formula; case; functional; remark; log10 of the prefactor of the reaction from the adsorbed state in s⁻¹ (250 °C); log10 of the rate constant of the reaction from the adsorbed state in s⁻¹ (250 °C)
bare Mo(110); "reaction Mo(CO)6 → Mo(CO)6* (between the inhibitors) at a full inhibitor layer of trimethylamine (bound by NMe3 → C3H8N* + ½ H2; 3.3 per nm²), 1.54 nm² cell, gas at 10 Pa"; transition-state theory on r²SCAN+rVV10; "not checked against measurements; from a constrained structure, not a true saddle; the top may be a constrained point on the way into the layer; the top may be too high; with estimated vibrations"; 9.4; 11.5